First-principles data

compound; symmetry; case; functional; remark; ¹⁷O A-tensor eigenvalue of smallest magnitude [MHz]; ¹⁷O HFC principal value Aii (second largest in magnitude) [MHz]; largest-magnitude principal value of the ¹⁷O hyperfine tensor [MHz]; core correction A1c to the ¹⁷O Fermi-contact hyperfine coupling [MHz]
monoclinic ZrO2; P21/c; F on O's site next to F on O's site, charge +1, spin 1/2, on the O site with 3 Zr at a mean 2.09 Å and the O site with 3 Zr at a mean 2.09 Å, about C1 symmetry, nucleus: O with 4 Zr at 2.16 to 2.26 Å, 3.91 Å from the atom with the most spin; hybrid DFT (HSE06); -; 1.54; 1.74; -6.07; 1.66
theta-Al2O3; C2/m; Mg on Al's site next to a vacancy of Al, charge -1, spin 3/2, on the Al site with 4 O at a mean 1.77 Å and the Al site with 6 O at a mean 1.93 Å, about Cs symmetry, nucleus: O with 3 Al at 1.93 to 1.97 Å, 8.94 Å from the atom with the most spin; hybrid DFT (HSE06); the ground state is unsure; 22.7; 22.8; -104; 35.3
HZO (HfZrO₄); Pc; substitutional yttrium impurity at the hafnium site paired with a substitutional titanium impurity at the hafnium site, polar orthorhombic phase, Hf and Zr in alternate (001) planes, charge 0, spin 1/2, about C1 symmetry, nucleus: O with 1 Ti at 1.87 Å, 1 Zr at 2.25 Å and 1 Y at 2.55 Å, 2.26 Å from the atom with the most spin; hybrid DFT (HSE06); a lower, rearranged state exists; 11.3; 12.8; -163; 51.4
cubic yttrium oxide; Ia3̄; substitutional germanium impurity at the yttrium site paired with a substitutional aluminum impurity at the yttrium site, charge 0, spin 1/2, on the Y site with 6 O at a mean 2.28 Å and the Y site with 6 O at a mean 2.28 Å, about C1 symmetry, nucleus: O with 3 Y at 2.16 to 2.23 Å, 2.63 Å from the atom with the most spin; hybrid DFT (HSE06); this charge is never the stable one; -30.9; -31.0; -59.9; 7.50
monoclinic hafnium oxide; P2₁/c; substitutional titanium impurity at the hafnium site paired with a substitutional tin impurity at the hafnium site, charge +1, spin 1/2, about C1 symmetry, nucleus: O with 1 Ti at 2.06 Å, 1 Hf at 2.23 Å and 1 Sn at 2.27 Å, with the most spin; hybrid DFT (HSE06); -; 74.6; 75.8; -294; 106
rutile (titanium dioxide); -; substitutional ruthenium impurity at the titanium site, charge +3, spin 1/2, about Cs symmetry, nucleus: O with 3 Ti at 1.88 to 1.99 Å, 5.45 Å from the atom with the most spin, mean of 4 alike; hybrid DFT (HSE06); -; -1.35; -1.42; -1.93; 0.03
quartz (silica); P3₂21; substitutional gallium impurity at the silicon site paired with a substitutional arsenic impurity at the silicon site, charge +1, spin 1/2, about C1 symmetry, nucleus: O with 1 Si at 1.60 Å and 1 Ga at 1.75 Å, 3.01 Å from the atom with the most spin; hybrid DFT (HSE06); HSE06, which gave the structure, may spread the hole too far; 4.54; 4.60; -9.15; 3.65
A-type lanthanum oxide; -; substitutional yttrium impurity at the lanthanum site paired with a substitutional nitrogen impurity at the oxygen site, charge 0, spin 1/2, on the O site with 6 La at a mean 2.73 Å, about Cs symmetry, nucleus: O with 4 La at 2.36 to 2.45 Å, 5.01 Å from the atom with the most spin, mean of 2 alike; hybrid DFT (HSE06); -; -1.11; -1.13; -4.51; 0.90
rutile germanium dioxide; -; substitutional nitrogen impurity at the oxygen site paired with a substitutional fluorine impurity at the oxygen site, charge +1, spin 1/2, about C2v symmetry, nucleus: O with 3 Ge at 1.88 to 1.91 Å, 3.18 Å from the atom with the most spin, mean of 2 alike; hybrid DFT (HSE06); -; -1.02; 1.15; 1.18; 0.31